DFT results

PBE gives rhombohedral SnGe$_{4}$S$_{2}$Se$_{3}$ [R3m, rhombohedral] a lowest optical-branch frequency at the BZ center (negative for an imaginary mode) of 37.54 cm⁻¹.